When BaEuMnS$_{3}$ [Cmcm] is calculated with r2SCAN+rVV10, the Ba 5p orbital occupancy per atom is 6.0, the barycentre of the filled part of the Ba 5p band referenced to the Fermi energy is -14.08 eV, the Eu 5d orbital occupancy per atom is 1.6, the Eu 4f orbital occupancy per atom is 6.8, the barycentre of the filled part of the Eu 4f band referenced to the Fermi energy is -0.22 eV and the Mn 3d orbital occupancy per atom is 5.4.

We ran r²SCAN on Ge$_{6}$Os$_{7}$Sc$_{4}$ [Im$\bar{3}$m] and found that its Ge 4p orbital occupancy per atom is 3.0 and its barycentre of the filled part of the Ge 4p band referenced to the Fermi energy is -3.68 eV.

We ran r²SCAN on PScZr [P$\bar{6}$2m] and found that its unscreened Drude ħω_p is 2.79 eV, its smallest principal Drude plasma energy ħω_p is 1.83 eV, its lowest plasmon frequency is 17.79 eV, its solar-weighted absorptance of an optically thick sample is 48 %, its visible light transmission (VLT) through a 10 nm film is 21 % and its width of the photon-energy range with hyperbolic dispersion is 0.00 eV.

When MgNi$_{2}$Zr$_{2}$ [P4/mbm] is calculated with r²SCAN, the calculated E$_{gap}$ is 0.00 eV.

When B$_{3}$H$_{8}$Na [Pmn2$_{1}$] is calculated with HSE06, the calculated E$_{gap}$ is 6.94 eV.

We ran HSE06 on BrIn$_{5}$S$_{5}$ [Pmn2$_{1}$] and found that its calculated E$_{gap}$ is 1.76 eV.

When S$_{3}$SbV [Pnma] is calculated with HSE06, the calculated smallest direct gap is 1.28 eV and the calculated band gap in the presence of spin-orbit coupling is 1.28 eV.

We ran r²SCAN on Pd$_{9}$Sb$_{2}$Te [P4/mmm] and found that its interband contribution to ε$_{2}$ at 0.5 eV is 68, its interband contribution to ε$_{2}$ at 0.75 eV is 43, its interband contribution to ε$_{2}$ at 1 eV is 25, its interband contribution to ε$_{2}$ at 1.25 eV is 21, its interband contribution to ε$_{2}$ at 1.5 eV is 33 and its interband contribution to ε$_{2}$ at 2 eV is 29.

We ran r²SCAN on InIr$_{2}$RhSn$_{2}$Y$_{3}$ [Amm2] and found that its average net Bader charge per Y atom is 1.70 e, its average net Bader charge per Rh atom is -1.27 e, its average net Bader charge per Ir atom is -1.89 e, its average net Bader charge per In atom is 0.01 e and its average net Bader charge per Sn atom is -0.03 e.

We ran r2SCAN+U+rVV10 on I$_{8}$Li$_{5}$Mn [Cmmm] and found that its minimum manganese–iodine bond distance d$_{min}$ is 2.80 Å and its minimum lithium–iodine bond distance d$_{min}$ is 2.90 Å.

When CoMg$_{2}$O$_{6}$W [P2$_{1}$/c] is calculated with r2SCAN+U, the shear modulus μ is 75.9 GPa, the E-modulus is 196 GPa, the Poisson's coefficient ν is 0.29, the ρ$_{calc}$ is 6.23 g cm⁻³, the bulk modulus B is 152 GPa and the elastic anisotropy (universal index) is 0.27.

We ran r²SCAN on Ge$_{2}$PdY$_{6}$ [P$\bar{6}$2m] and found that its minimum yttrium–palladium bond distance d$_{min}$ is 2.94 Å and its minimum yttrium–germanium bond distance d$_{min}$ is 3.02 Å.

When KO$_{5}$S$_{2}$Ti$_{2}$Y$_{2}$ [P4/mmm] is calculated with r²SCAN, the O 2p orbital occupancy per atom is 4.9, the barycentre of the filled part of the O 2p band referenced to the Fermi energy is -6.14 eV, the S 3p orbital occupancy per atom is 5.0 and the barycentre of the filled part of the S 3p band referenced to the Fermi energy is -3.75 eV.

We ran r²SCAN on CaO$_{9}$P$_{3}$ [C222$_{1}$] and found that its ⟨V$_{Bader}$⟩(Ca) is 11.9 Å^3, its ⟨V$_{Bader}$⟩(P) is 2.9 Å^3 and its ⟨V$_{Bader}$⟩(O) is 16.5 Å^3.

When Ag$_{4}$InP$_{10}$ [R3m] is calculated with r²SCAN, the second-order elastic constant C$_{11}$ is 110 GPa, the second-order elastic constant C$_{12}$ is 53.8 GPa, the second-order elastic constant C$_{13}$ is 35.9 GPa, the second-order elastic constant C$_{33}$ is 140 GPa, the second-order elastic constant C$_{44}$ is 23.3 GPa and the second-order elastic constant C$_{14}$ is 9.7 GPa.

We ran r²SCAN on Sr6PdAu3 [P21/m] and found that its N_4d(E$_{F}$) of Sr in states/(eV·Sr atom) is 0.69, its N_4d(E$_{F}$) of Pd in states/(eV·Pd atom) is 0.12 and its N_5d(E$_{F}$) of Au in states/(eV·Au atom) is 0.042.